First-principles data

## Ba2SrMn6O15 (No. 12)
r²SCAN results
net spin moment: 0.76 μB/atom